First-principles data

| crystal | symmetry | functional | result | observed |
|---|---|---|---|---|
| CuAs2 (copper arsenide) | P2_1/c | r2SCAN | ρ 6.08 g/cm3; E_compound − E_competing phases 4 meV atom⁻¹; crystal binding energy relative to isolated atoms 3.22 eV atom⁻¹ | density 5.97 g/cm³ (paxite, calculated from X-ray cell) |
| YErSeO6 | P2_12_12_1 | r2SCAN+rVV10 | ρ 6.60 g/cm3; E_compound − E_competing phases 40 meV atom⁻¹ | - |